- Si in Fd-3m, cubic, Cu interstitial at the 90° Shockley partial dislocation, Burgers vector 1/6⟨112⟩, line along ⟨110⟩, glide plane (111), core structure: glide set, with the single-period reconstruction, one defect per 15.4 Å of line: r2SCAN (remark: this method missed its lab check; the clean core has a lower form, which was corrected for) dislocation binding energy for a Fermi level 0.08 eV above the valence band maximum, positive if attractive 0.43 eV, dislocation binding energy for a Fermi level 0.59 eV above the valence band maximum, positive if attractive 0.69 eV
- L10 PtZn in P4/mmm: PBEsol + Boltzmann transport with electron-phonon scattering (remark: the same calculation in r2SCAN missed its lab check) ρ<sub>ph</sub> along the a axis at 295 K 3.52 μΩ cm, electron-phonon resistivity at 295 K along [001] 2.34 μΩ cm, phonon-limited electrical resistivity at 295 K from the direction-averaged conductivity 3.01 μΩ cm, carrier mean free path of the electrons at 295 K, as the ρλ product over the electron-phonon resistivity 35.1 nm
- slab model of the orthorhombic Pca21 ZrO<sub>2</sub> (001) surface (free-standing, 6 cation layers), polar axis c, in-plane lattice relaxed, with areas as cut, with 1 × (OH⁻ added on the positive face and H⁺ added on the negative face) per 27 Å² cell: HSE06 on r2SCAN+rVV10 geometries (remark: not checked against measurements; sensitive to the arrangement of H; the k-mesh can miss a band edge) electron affinity χ of the positively poled surface, referenced to the bulk conduction band minimum 1.95 eV, electron affinity (EA) based on the bulk conduction band edge, on the face with negative polarisation charge 1.89 eV
- gas-phase dissociative electron attachment e⁻ + SiH(NHMe) → Si(NHMe)⁻ + H: CCSD(T)//ωB97X-D3(BJ) (remark: not checked against measurements; a ground state's spin is unsure) 0 K thermochemical threshold energy 3.16 eV
- gas-phase dissociative electron attachment e⁻ + Si(vinyl)3 → Si(vinyl)2 + C2H3⁻: r2SCAN-D4//ωB97X-D3(BJ) (remark: not checked against measurements) 0 K thermochemical threshold energy 2.70 eV
- gaseous Ga(OEt)3: PBE0-D3(BJ) Ga-O bond length (central atom to ligand) 1.766 angstrom, partial charge on the central Ga from IAO population analysis 1.22 e, q<sub>Bader</sub>(Ga), central atom 1.87 e
- amorphous HfO2 with 6.7 OH per nm², reaction O-[C8H11O2Si]* + Hf(NMe2)4 → O-Hf(NMe2)3* + [C8H11O2Si]NMe2* (Hf(NMe2)4 = tetrakis(dimethylamido)hafnium) at a full inhibitor layer of trimethoxy(phenyl)silane (bound by SiPh(OMe)3 + H* → SiC8H11O2* + CH4O; 2.5 per nm²), 1.19 nm² cell, gas at 10 Pa: transition-state theory on optB88-vdW//r2SCAN+rVV10 (remark: not checked against measurements; from a constrained structure, not a true saddle; one patch of a glass that a learned potential made; with estimated vibrations) log10 of the rate constant from the adsorbed state in s⁻¹ at 250 °C -37.3
- LaCuSb2 in P4/nmm, r2SCAN structure: PBEsol (remark: without dispersion, so weakly bound layers or chains may lie too far apart) ballistic-limit conductance per cross-sectional area, current crossing the (001) plane 0.117 ×10¹⁵ S/m², ballistic-limit conductance per cross-sectional area, current crossing the (100) plane 0.460 ×10¹⁵ S/m², ballistic-limit conductance per cross-sectional area, current crossing the (110) plane 0.402 ×10¹⁵ S/m², ballistic-limit conductance per cross-sectional area, current crossing the (101) plane 0.429 ×10¹⁵ S/m², ballistic-limit conductance per cross-sectional area, current crossing the (111) plane 0.388 ×10¹⁵ S/m²
- an O vacancy near the interface of amorphous Al2O3 on amorphous SiO2, 3.1 Å into the amorphous SiO2 from interface 1, at a site bonded to 2 Si: TASK (remark: one site in one model; includes a wider rearrangement of the stack; the same calculation in HSE06 missed its lab check) U_eff (q = +1) -1.41 eV
- the Si vacancy on Ca-terminated CrB-type CaSi(010), ideal cut, lowest-energy termination: r2SCAN (remark: this method missed its lab check on pure metals' adatoms; uses lower magnetic states in which it wasn't relaxed) migration barrier parallel to [001] 2.06 eV, sum of formation and migration energies for diffusion along [001], stoichiometric composition at 300 °C 3.11 eV, E<sub>m</sub> (⊥ [001]) 3.22 eV, activation energy for diffusion perpendicular to [001] (formation + migration), stoichiometric crystal at 300 °C 4.27 eV
- low-cristobalite SiO<sub>2</sub>(101) (single-silanol coverage: 4.9 nm⁻²), band of the Si-O stretch of OH bonded to Si (mixed with the motion of the slab's own bonds; 2 modes per cell) at the reacting site before the step Hf-O-H* + SiCl4 → Hf-O-SiCl3* + HCl (earlier: HfCl4 binds at O-H and loses Cl as HCl, then H2O replaces the grafted group's Cl with OH, releasing HCl (three times)), 1.6 nm² cell: r2SCAN+rVV10 (remark: such values missed their lab check in r2SCAN+rVV10) mean harmonic wavenumber weighted by IR intensity 949 cm-1, vibrational wavenumber in the harmonic approximation with hydrogen exchanged for deuterium 956 cm-1
- oxygen vacancy near the a-HfO<sub>2</sub>/a-InGaZn<sub>4</sub>O<sub>7</sub> interface, 2.9 Å into the amorphous InGaZn4O7 from interface 2, total charge +1, reaction: H in the O vacancy → the vacancy + H on a nearby anion: r2SCAN (remark: one path at one site in one model; an end point may not be fully relaxed; may include a change elsewhere in the stack; more than one step, with one saddle converged; only H's modes are counted; not checked against measurements) ZPE correction to the forward barrier (H) -0.069 eV, ZPE correction to the forward barrier (D) -0.049 eV, zero-point correction to the reverse barrier with hydrogen -0.162 eV, zero-point energy correction to the reverse barrier for deuterium -0.114 eV, ZPE correction to the reaction energy (H) 0.093 eV, ΔE<sub>ZPE</sub> (reaction, D) 0.066 eV
- wurtzite GaN, B<sub>Ga</sub>–Li<sub>Ga</sub> complex, in its lowest form at each charge: r2SCAN (remark: not checked against measurements) lowest diagonal component of the elastic dipole tensor in its principal axes, for charge state -1 and a Fermi level at the valence band edge (positive if it swells the crystal) -15.8 eV, middle principal elastic dipole moment at charge -1, Fermi level at VBM (sign convention: positive expands the crystal) -12.4 eV, P<sub>1</sub> in the -1 charge state for E<sub>F</sub> = E<sub>v</sub> (elastic dipole principal values ordered P<sub>1</sub> ≥ P<sub>2</sub> ≥ P<sub>3</sub>, positive for dilatation of the crystal) -11.8 eV
- O(2×2)/Ru(0001) surface with hcp-site O at 1/4 ML coverage, Br atom (bonded to 3 Ru of the surface; one of 2 alike) of reacted Br2 (split into 2 × Br (on Ru)), coverage 0.99 per nm²: PBEsol ΔSCF on r2SCAN+rVV10 geometries (remark: not checked against measurements; other products may be lower) shift in the bromine 3d5/2 binding energy with respect to bromine bonded to bromine in gaseous Br<sub>2</sub>, once the adsorbate-free surface's work function is added -3.12 eV
- gaseous WF3Cl3⁻, doublet, anion of: trichlorotrifluorotungsten: ωB97X-D3(BJ) shortest center-to-ligand W-F distance 1.852 angstrom, maximum W–F distance (central atom to ligand) 1.909 angstrom, r(W-Cl) (center to ligand) 2.354 angstrom, minimum bond angle θ(Cl–W–Cl) 91 degrees, widest Cl–W–Cl angle 178 degrees, smallest chlorine–tungsten–fluorine angle 89 degrees
- aqueous-phase reaction of OH⁻ with SiF<sub>3</sub>-SiH<sub>3</sub> (Si cluster model) that breaks the Si-Si bond, 3 further explicit waters, etchant at 1 mol/L, associative path: ωB97M-V/SMD//B3LYP-D4 (remark: this method missed its lab check; no saddle was found, so a constrained structure stands in for it) ΔE‡_el (separated reactants → TS1, Si-O bond formation) -21.3 kJ mol⁻¹
- wurtzite GaN with Mg on 4.17% of the cation sites and Zr on 4.17% of the cation sites, stress-free, one quasi-random Ga44Mg2Zr2N48 cell, single domain: r2SCAN+rVV10 (remark: this method missed its lab check) d33 3.7 pm/V, d31 -1.8 pm/V, d15 -3.5 pm/V, clamped-film piezoelectric coefficient d33,f along c 2.68 pm/V
- CH<sub>3</sub>NH<sub>2</sub>* → CH<sub>3</sub>* + NH<sub>2</sub>* step on the Si-terminated IrSi(011) surface, indexed with b < a < c: r2SCAN+rVV10//rev-vdW-DF2 (remark: the same calculation in rev-vdW-DF2 missed its lab check) E<sub>TS</sub> − E<sub>IS</sub>, with the adsorbed reactant as initial state 1.99 eV, apparent activation energy relative to the gas-phase reactant 0.17 eV
- clean Si(001)-2×1, reaction SiH3CH3(g) → SiH2CH3* + H* (dissociative adsorption) at the two atoms of one dimer (bare Ge and bare Ge), 2.36 nm² cell: transition-state theory on HSE06-D3(BJ)//r2SCAN+rVV10 (remark: r2SCAN+rVV10 missed its lab check on barriers) log10 of the rate constant in s⁻¹ from the adsorbed state at 800 °C 9.4, log10 of the rate constant in s⁻¹ from the adsorbed state at 1000 °C 9.8
- α-Al<sub>2</sub>O<sub>3</sub>, Be<sub>Al</sub>, charge +1, C1 but nearly C3 symmetry, local vibrational mode: the highest of 2: RPBE at r2SCAN's lattice (remark: its lab check passed, but had no case like this; may lie within the host's longitudinal optical band) harmonic wavenumber 912 cm-1
- In-Ga-Zn oxide (amorphous, 4:1:1 metal atomic ratio), In atom (bonded to 5 O; 3.88 Å from the defect) at interstitial H (charge -1; as H on metal; nearest metals Zn at 1.7 Å, Ga at 1.7 Å, Zn at 2.3 Å, Zn at 2.7 Å and Ga at 3.1 Å): r2SCAN (remark: not checked against measurements; a learned potential made the glass; usually not the lowest form at this charge; without the cell's charged background, about 0.2 eV higher per unit of positive charge; with the core hole its sign may differ) initial-state In 1s core-level shift (CLS) from the mean In binding energy in the defect-free film -0.06 eV, initial-state ΔBE(In 1s) vs. the same atom without the defect -0.15 eV
- monoclinic Al3YN4 in Cm, Mn at the Y position, atomically ordered alloy: r2SCAN nearest-neighbour Mn–N distance, charge state -1 2.02 angstrom, Mn dopant offset from the lattice site at q = -1 0.06 angstrom
- bare Cu2O(111), ordered monolayer of the carboxylic acid C7H5F9O2 (R-COOH → RCOO* + H*, R = 1H,1H,2H,2H-perfluorohexyl, H* on a surface anion): BEEF-vdW on rev-vdW-DF2 geometries (remark: not checked against measurements; a non-stoichiometric surface may be more stable; a small difference, which magnifies errors; at one density or more, protons moved, so the layer isn't quite the equation's product; at one density or more, includes a rearrangement of the surface) grafting energy per additional molecule between grafting densities of 1.61 and 2.15 nm⁻² (negative = favourable) -1.4 eV, grafting energy per additional molecule between grafting densities of 2.15 and 3.23 nm⁻² (negative = favourable) -1.9 eV
- the aqueous equilibrium [TaO(OH)3(H2O)2] + C7H5NO4 ⇌ [Ta(C7H3NO4)(OH)3(H2O)] + 2 H2O, ligand, in any protonation state: dipicolinate: r2SCAN-D4/SMD//B3LYP-D4 with 12 explicit outer waters (remark: not checked against measurements, and ωB97M-V/SMD's mean absolute error on binding constants is 1.8 log units) decimal logarithm of the equilibrium constant K at 25 °C 13.3
- t-phase ZrO<sub>2</sub> (P42/nmc) doped with 6.25% Ga (cation-site basis) and 3.12% F (anion-site basis), stress-free, one quasi-random Zr30Ga2O62F2 cell: PBEsol (remark: the same calculation in r2SCAN+rVV10 missed its lab check) mean strain-clamped static permittivity, electronic plus ionic 42.4, lowest principal static κ at fixed strain 19.0, intermediate principal value of the clamped static dielectric tensor 43.5, highest principal static k value at fixed strain 64.6
- one tungsten atom incorporated on the silicon sublattice of ScSi at 2.1 Å below the scandium-terminated (010) face, axes c < a < b, W relaxes off the site: rev-vdW-DF2 (remark: a host atom moved far off its site) Δz of W from the topmost clean-surface atoms (positive outward) -1.37 angstrom, Δr(W) relative to the lattice site 1.06 angstrom, shortest W–Si distance 2.51 angstrom, shortest W–Sc distance 2.65 angstrom, Bader effective charge of W -1.19 e, maximal displacement magnitude among host atoms 1.32 angstrom
- CuCl<sub>2</sub> (001), reaction Cu* + 2 Cl* + 2 Hhfac(g) → Cu vacancy + Cu(hfac)2(g) + 2 HCl(g) at a top Cu atom (originally bonded to 4 Cl), 1.67 nm² cell: RPBE//r2SCAN+rVV10 (remark: r2SCAN+rVV10 missed its lab check on which materials etch; a lower magnetic state may exist; its electronic state is in doubt) overall reaction energy per removed atom 1.26 eV
- ZnInGaO4 in R3m, Rh on In's site: DD-RSH-CAM emission bandwidth at 300 K for electron capture by a center of charge +1 0.60 eV
- first transition state in the aqueous cleavage of the Si-C bond of Si(OH)3-CH2SiH3 (a cluster model of SiC or SiCO) by OH⁻, no further explicit waters, etchant at 1 mol/L, associative path; at this point: Si-O forms: B3LYP-D4/C-PCM Si–C(leaving group) distance 1.864 angstrom, magnitude of the imaginary frequency ν‡ 204 cm-1, Si-O distance (forming bond) 2.399 angstrom, forming bond–leaving group bond angle 87 degrees
- gaseous Mo(CO)4(NMe3), name: tetracarbonyl(trimethylamine)molybdenum: ωB97M-V without VV10//ωB97X-D3(BJ) permanent dipole moment 7.97 D
- zinc-blende GaAs, P<sub>Ga</sub>, charge +2, atom: Ga with 4 As at 2.43 to 2.53 Å, 4.0 Å from the defect: PBEsol ΔSCF on r2SCAN geometries (remark: such values missed their lab check, which had only other elements; one k-point can split like atoms by about 0.3 eV) Ga 2p XPS chemical shift relative to the defect-free host 0.49 eV
- cleavage of the Si–Si bond in the Si cluster model Si(OH)<sub>2</sub>F-SiH<sub>3</sub> by aqueous F⁻, 3 further explicit waters, etchant at 1 mol/L, associative path: ωB97M-V/SMD//B3LYP-D4 (remark: this method missed its lab check; in ωB97M-V/SMD it lies below a neighboring minimum, so is no barrier from that side) ΔG(separated reactants → H-transfer TS3) at 25 °C 26.3 kJ mol⁻¹